We ran GGA-PBE on a sheet of WS2 and found that its electron affinity is 3.9 eV.

We ran GGA-PBEsol on a 2D sheet of hafnium zirconium tin sulfide (HfZrSnS6) (biaxially strained in plane by -1.2%) and found that its electron affinity is 5.9 eV.

We ran r²SCAN on a 2D sheet of ZrTe2I2 and found that its electron affinity is 4.3 eV.

We ran r²SCAN on a 2D sheet of platinum disulphide and found that its electron affinity is 4.6 eV.

When a 2D sheet of lead bismuth telluride (PbBi2Te4) is calculated with WC, the electron affinity is 4.4 eV.

We ran HSE06@PBE on a 2D sheet of germanium(II) selenide and found that its electron affinity is 3.2 eV.

When a 2D sheet of Ba3ICl5 is calculated with r²SCAN (remark: doubtful), the electron affinity is 1.9 eV.

When a 2D sheet of ordered GeS0.5Se0.5 (at the lattice parameters of Sn2SSe) is calculated with GGA-PBEsol, the electron affinity is 3.8 eV.

When a 2D sheet of molybdenum(IV) sulfide is calculated with r²SCAN, the electron affinity is 4.4 eV.

When a 2D sheet of ordered W0.5Mo0.5STe (biaxially strained in plane by +2%) is calculated with GGA-PBE (remark: doubtful), the electron affinity is 5.0 eV.

We ran GGA-PBE on a 2D sheet of ordered MgCl0.5Br1.5 and found that its electron affinity is 2.6 eV.

We ran PBEsol+D3 on a 2D sheet of antimony(III) sulfide (biaxially strained in plane by +1%) and found that its electron affinity is 5.4 eV.

We ran GGA-PBEsol on a 2D sheet of Ge2PBr (biaxially strained in plane by -1%) and found that its electron affinity is 4.2 eV.

We ran GGA-PBEsol on a 2D sheet of La2GeBr2 (biaxially strained in plane by +0.8%) and found that its electron affinity is 4.3 eV.

When a 2D sheet of ordered W0.5Mo0.5SSe (uniaxial ε = +1.6% along the shortest lattice translation) is calculated with GGA-PBE, the electron affinity is 4.1 eV.

We ran HSEsol on a 2D sheet of rubidium iodide and found that its electron affinity is 1.4 eV.

When a sheet of Cr3CoS4Br4 is calculated with r²SCAN, the electron affinity is 6.1 eV.

When a 2D sheet of GeBi2Se2Te2 is calculated with HSE06@PBE (remark: doubtful), the electron affinity is 4.0 eV.

When a 2D sheet of GST-124 (biaxially strained in plane by +1%) is calculated with HSE06 (remark: doubtful), the electron affinity is 4.4 eV.

When a 2D sheet of indium(II) telluride is calculated with HSE06, the electron affinity is 3.8 eV.

We ran GGA-PBEsol on a 2D sheet of GeYSbSe4 and found that its electron affinity is 4.6 eV.

We ran revTPSS on a sheet of W3MoS7Te (-2.4% biaxial strain in its plane) (remark: doubtful) and found that its electron affinity is 3.5 eV.

When a 2D sheet of TiMo3Se4Te4 (at the lattice parameters of Hf3TiSe4Te4) is calculated with GGA-PBE (remark: doubtful), the electron affinity is 5.1 eV.

We ran GGA-PBE on a 2D sheet of strontium tin oxide (Sr5SnO6) (remark: doubtful) and found that its electron affinity is 1.0 eV.